Calculated properties

r²SCAN molecular dynamics gives one impact of a neutral 25 eV Kr atom on bare Si(100), with buckled dimers (p(2×2)) (incident along the normal, aimed at a point 0.1 Å from the highest Si atom, on a line that passes 0.10 Å from Si at the top and 1.82 Å from Si 1.4 Å below the top, slab at 0 K, depths below the host's highest atom, negative above it) (remark: one trajectory, not a mean) a kinetic energy of the projectile (at 1.3 fs) of 24.99 eV, a kinetic energy of the projectile (at 9.9 fs) of 24.83 eV, a kinetic energy of the projectile (at 18.5 fs) of 23.99 eV, a kinetic energy of the projectile (at 27.4 fs) of 21.58 eV, a kinetic energy of the projectile (at 37.3 fs) of 13.31 eV and a kinetic energy of the projectile (at 51.5 fs) of 6.07 eV.

RPBE ΔSCF on r²SCAN+rVV10 geometries predicts that an N atom (in a molecule with no bond to the surface; bonded to H and 2 C) of intact adsorbed pyrrole on clean Cu(111) surface (adsorbate coverage of 1.14 per nm²) (remark: not checked against measurements; a charge-transfer final state, so the main line may lie higher) has a core-level N 1s binding-energy shift (relative to N bonded to H and 2 C in gaseous pyrrole, after adding the adsorbate-free surface's work function) of -1.04 eV.

PBEsol on rescaled r²SCAN geometries predicts that the N-N pair (N off-centre on a vacant Ni site) in NiSi in Pnma (MnP type structure, 96-site supercell) (remark: not checked against measurements; may include binding to the vacancy beside N; the two sharing one site, which wasn't tried, may be lower; the interaction reaches far, so further shells and periodic images may matter; only an order of magnitude, with no vibrational entropy) has a log10 of the equilibrium pairing constant (the pairs' concentration over the product of the lone atoms', all per host atom, in dilute solution at 100 °C) of 21.3 and a log10 of the equilibrium pairing constant (the pairs' concentration over the product of the lone atoms', all per host atom, in dilute solution at 400 °C) of 11.9.

CCSD(T)//ωB97X-D3(BJ) predicts that gaseous Ru(allyl)Br(CO) (name: (allyl)bromo(carbonyl)ruthenium) (remark: not checked against measurements) has a vertical ionization energy of 8.60 eV, an adiabatic ionization energy of 8.31 eV, a vertical electron affinity of 0.78 eV, an adiabatic electron affinity of 1.70 eV and an anion vertical detachment energy of 2.99 eV.

HISS predicts that As substituting for O (AsO) in cubic In2O3 (total magnetic moment 0 μB for q = +5 and 1 μB for q = +4, metastable configuration at q = +5) (remark: it has rearranged away from the named sites; one charge is never the lowest (negative U); an unsure charge correction; one vibration describes it poorly; from an extrapolated curve; such barriers missed their lab check, and real ones can be far lower) has a classical capture barrier from the configuration-coordinate curves (electron capture at charge +5) of 0.53 eV and a Marcus capture barrier (electron capture at charge +5) of 0.11 eV.

r²SCAN + Kubo-Greenwood on PBEsol geometries predicts that a random distribution of Ru on the W sublattice of WC in P-6m2 (c = 11.8/100 per lattice site, or 24% relative to W sites only, static ions, directional average) has a residual resistivity of 177 μΩ cm and a residual resistivity per defect concentration of 15 μΩ cm per % of sites.

ωB97M-V/SMD//B3LYP-D4 predicts that Si–O bond cleavage in SiF3-OSi(OH)3 (a cluster model of SiO2) by OH⁻ in aqueous solution (+1 explicit H₂O, etchant 1 mol/L, alternative associative pathway (not the lowest-barrier one found)) (remark: this method missed its lab check; with so few waters the barrier may be far off) has a Gibbs energy barrier at 25 °C (largest rise from the reactants or any minimum reached first) of 90.8 kJ/mol.

DFT (PBEsol) predicts that the band of the C-C stretch of CH bonded to two C and W (mixed with the bend of CH bonded to two C and W; bend of CH bonded to two C and two W; the 3rd highest in wavenumber of 3 such; one mode per cell) at the reacting site after the step aniline → NHPh* + H* (aniline dissociates at a bond to H) on bare W(110) (1.1 nm² cell) (remark: not checked against measurements; the product may have lower forms) has an infrared intensity (per cell, field normal to the surface) of 1.2 km/mol.

PBEsol + non-self-consistent spin-orbit coupling on rescaled r²SCAN geometries predicts that a free-standing 0.66 nm thick (112) film of NbP in I41md (6 atomic layers, unlike faces with the top one Nb-terminated, with 3.4 Cl atoms/nm² adsorbed in an ordered layer on the top face) (remark: functionals differ widely on its moments) has a density of states at the Fermi level (per atom of the conductor) of 0.775 states/(eV atom).

DFT (PBEsol) gives the band of the Si-O stretch of OH bonded to Hf and Si (one mode per cell) at the reacting site before the step O-Hf(OMe)3* → O-HfH(OMe)2* + H2C=O (earlier: Hf(OMe)4 monomer binds at O-H and loses OMe as MeOH) on alpha-cristobalite SiO2 (101) surface carrying 4.9 × 10¹⁴ single silanols/cm² (lateral cell size 1.6 nm²) (remark: such values missed their lab check in r2SCAN+rVV10) a harmonic wavenumber of 836 cm-1.

a mean-field microkinetic model on RPBE//rev-vdW-DF2 (worse than guessing on published processes) predicts that thermal ALD of HfSi on Si-terminated HfSi(210) (axes b < c < a) from HfCl4, then SiHCl3, then H2 (doses: 10 Pa for 2 s then 100 Pa for 10 s then 100 Pa for 10 s, with 5 s purges) (remark: this model missed its lab check; some by-products' volatility is assumed; no growth of HfSi; that may be false, as this functional puts deposition too far uphill; the amount may depend on the film's assumed reach) has a net Hf growth per cycle (300 °C) of 0.00 atoms/nm², a net Si growth per cycle (300 °C) of 0.00 atoms/nm², a net Hf growth per cycle (400 °C) of 0.00 atoms/nm² and a net Si growth per cycle (400 °C) of 0.00 atoms/nm².

r²SCAN with semicore states gives an In atom (bonded to 6 O at 2.08 to 2.34 Å) in amorphous indium gallium oxide with an atomic In:Ga ratio of 3:1 (non-defective cell, melt-quench realization 8) (remark: such values missed their lab check, which had only other elements; a learned potential made the glass) a quadrupole coupling C_Q of ¹¹⁵In of 180 MHz.

PBEsol on HSE06 geometries gives a Si vacancy (charge -1; spin moment 1 μB; 9.3 Å into the Si from the interface; nearest its centre are Si at 0.9 Å, Si at 2.1 Å and Si at 2.2 Å) in a stack of Si3N4/Si(001) stack (remark: atoms' shifts narrowly missed their lab check; one small model of the interface) an initial-state Si 2p binding-energy shift caused by the defect (one atom 0.9 Å from the defect's centre) of 0.57 eV, an initial-state Si 2p binding-energy shift caused by the defect (one atom 2.1 Å from the defect's centre) of -0.20 eV, an initial-state Si 2p binding-energy shift caused by the defect (one atom 2.2 Å from the defect's centre) of -0.25 eV, an initial-state Si 2p binding-energy shift caused by the defect (one atom 2.3 Å from the defect's centre) of -0.28 eV, an initial-state Si 2p binding-energy shift caused by the defect (one atom 3.5 Å from the defect's centre, the lower in value of 2 sorts there) of -0.31 eV and an initial-state Si 2p binding-energy shift caused by the defect (one atom 3.5 Å from the defect's centre, the higher in value of 2 sorts there) of -0.16 eV.

harmonic transition-state theory on optB88-vdW//rev-vdW-DF2 gives the reaction HI* → H* + I* on Ru/Si-terminated CsCl-type RuSi(110) precovered with 5.1 I per nm² (simulation cell of 0.97 nm² in the surface plane) (remark: the same calculation in rev-vdW-DF2 missed its lab check on clean surfaces' barriers; any barrier to entering the layer is left out) a log10 of the reaction probability per collision from the gas (300 °C, if the layer doesn't block it) of -0.2.

HSE06 hybrid DFT predicts that an O vacancy with 2 N in place of 2 O beside it near the interface of amorphous Al2O3 on amorphous InGaZnO4 (2.4 Å into the amorphous InGaZnO4 from interface 1) (remark: one site in one model; involves a charge at which two N have bonded as N2 or its anion; the defect moves or rebonds away from this site; includes a wider rearrangement of the stack; an unsure charge correction; this method missed its lab check) has a transition level above valence band of amorphous InGaZnO4 (+6/+5) of 1.25 eV.

B3LYP-D4/C-PCM predicts that the third transition state in the aqueous cleavage of the Ti-O bond of TiF3-OSi(OH)3 (a cluster model of a silicate of Ti) by HF2⁻ (3 further explicit waters, etchant at 1 mol/L, a path on which the metal first binds the new group; at this point: H transfer) has a Ti-O distance (bond to the leaving group) of 2.106 Å and a magnitude of the imaginary frequency of 570 cm-1.

r²SCAN molecular dynamics predicts that the recoil ejection of AlF from the surface of initially clean Al(100) with 0.8 F atoms added per nm² (AlF with its shared ligands kicked outward normal to the surface, its Al bonded to 8 surface Al atoms and its F atoms making 1 bonds to surface Al, Al 1.16 Å under the uppermost atom, 1.27 nm², 0 K, one run at 3.124 eV recoil) has a magnetic moment within the AlF's atomic spheres (at 161.05 fs) of 0.00 μB.

PBEsol on HSE06 geometries gives Pb substituting for Al (PbAl) in α-Al2O3 (charge 0, spin 1/2, about C3 symmetry, nucleus: Al with 6 O at 1.81 to 1.99 Å, 3.17 Å from the atom with the most spin, mean of 3 alike) (remark: the isotropic part lacks core polarization) an isotropic ²⁷Al hyperfine coupling a of -4.14 MHz and an axial ²⁷Al hyperfine coupling b (A∥ = a + 2b) of 0.39 MHz.

r²SCAN ΔSCF on r²SCAN+rVV10 geometries gives an I atom (bonded to Ge of the surface; one of 2 alike) of reacted SiI4 (split into I2Si (on Ge) and 2 × I (on Ge)) on bare Ge(100) p(2×2) surface with tilted dimers (adsorbate coverage of 0.78 per nm²) (remark: its lab check passed, but had no case like this; other products may be lower) a core-level I 3d5/2 binding energy (from the vacuum level of the adsorbate-free surface, calibrated to one measured line) of 623.89 eV.

r²SCAN ΔSCF on r²SCAN+rVV10 geometries predicts that an N atom (bonded to 2 C and Hf, and to Ga of the surface; N-C 1.49 to 1.50 Å, N-Hf 2.20 Å, N-surface Ga 2.02 Å) of intact adsorbed HfCp(NMe2)3 on bare β-Ga2O3(010) (coverage 0.73 per nm²) (remark: not checked against measurements; the surface is metastable, as it has a lower form; partly dissociated, with a bond stretched by over 18%; a bond of the surface opens) has a core-level N 1s binding-energy shift (relative to N bonded to 2 C and Hf in gaseous HfCp(NMe2)3, a mean over 3 such atoms) of 1.91 eV, an initial-state part of the N 1s shift (relative to N bonded to 2 C and Hf in gaseous HfCp(NMe2)3, a mean over 3 such atoms) of 2.98 eV and a final-state (screening) part of the N 1s shift (relative to N bonded to 2 C and Hf in gaseous HfCp(NMe2)3, a mean over 3 such atoms) of -1.07 eV.

optB88-vdW//rev-vdW-DF2 gives SiH2I2* dissociating to SiH2I* and I* on δ-Ni2Si(100) (b < a < c), Ni-terminated and precovered with 22.9 Ni/nm² (simulation cell of 1.05 nm² in the surface plane) (remark: not checked against measurements; it may split as it lands; an adsorbed state may be short-lived) a reaction energy (each species adsorbed separately) of -2.40 eV.

r2SCAN meta-GGA gives an O atom (bonded to 3 In and 1 Zn; 3.50 Å from the defect) at interstitial H (charge +1; as a hydroxyl; nearest metals In at 2.6 Å, In at 2.7 Å, In at 2.8 Å, In at 2.9 Å and In at 3.0 Å) in amorphous indium zinc oxide with an atomic In:Zn ratio of 2:1 (remark: such values missed their lab check; a learned potential made the glass) a quadrupole coupling C_Q of ¹⁷O of 1.43 MHz and a field-gradient asymmetry η of 0.86.

HSE06-D3(BJ)//r²SCAN+rVV10 gives a neutral P atom on Sb's site in bare GaSb(110) surface (1.58 nm² slab cell) (remark: r2SCAN+rVV10 missed its lab check) a segregation energy from the sixth atomic layer to the top atomic layer (negative if favourable) of 0.08 eV, a segregation energy from the sixth atomic layer to the second atomic layer (negative if favourable) of -0.12 eV, a segregation energy from the sixth atomic layer to the third atomic layer (negative if favourable) of 0.04 eV and a segregation energy from the sixth atomic layer to the fourth atomic layer (negative if favourable) of -0.01 eV.

r²SCAN with semicore states gives a Ga atom (bonded to 5 O at 1.87 to 2.00 Å) in amorphous oxide with a metal composition of In:Ga:Zn = 3:1:1 (non-defective cell, melt-quench realization 6) (remark: such values missed their lab check; a learned potential made the glass) a quadrupole coupling C_Q of ⁷¹Ga of 6.6 MHz.